formula  system  theory  density of states within about 0.4 eV of the Fermi level [states/eV per atom]
C15 CaAl2  neutral Ca-site vacancy (V_Ca), periodic cell with 24 atoms  PBE+D3(BJ)  0.537